We ran HSE on hydrogen at an interstitial site in GaAlTe3 (Cc, no. 9) and found that its trap level Et − Ev (−/+) is 0.79 eV and its trap depth Ec − Et (−/+) is 0.61 eV. When a phosphorus dopant on a silicon site paired with a magnesium dopant on a silicon site in β-Si3N4 is calculated with r²SCAN, the acceptor ionization energy (−/0) is 0.40 eV and the trap level Et − Ev (3−/−) is 4.28 eV. We ran r2SCAN+rVV10 with HSE06 band edges on S vacancy in Pt2SnS6 (C2/m) (site 4i at 0.33 0 0.9) (remark: further charges may be stable) and found that its trap level Et − Ev (+/2+) is 0.13 eV, its trap depth Ec − Et (+/2+) is 1.79 eV, its trap level Et − Ev (0/+) is 1.18 eV, its donor ionization energy (0/+) is 0.75 eV, its acceptor ionization energy (−/0) is 1.66 eV and its trap depth Ec − Et (−/0) is 0.27 eV. We ran HSE on a bismuth interstitial in Bi3TaO7 (P-1, no. 2) (remark: further charges may be stable) and found that its trap level Et − Ev (+/3+) is 2.49 eV, its trap depth Ec − Et (+/3+) is 1.23 eV, its trap level Et − Ev (−/+) is 2.70 eV and its trap depth Ec − Et (−/+) is 1.03 eV.